Simulation summary

PBEsol gives CsRbCa2As2 in P4mm an average electron effective mass of 0.22 m_0.

LDA gives MnFe2In in Fm-3m, No. 225 (remark: not the ground state; doubtful) an arithmetic mean of the Voigt and Reuss shear moduli of 90.40 GPa, an aggregate Young's modulus Y (VRH) of 237.0 GPa, an elastic stiffness constant C11 of 280.0 GPa, an elastic stiffness constant C12 of 173.4 GPa, an elastic stiffness constant C44 of 128.8 GPa and a polycrystalline Poisson's ratio ν (Hill average) of 0.311.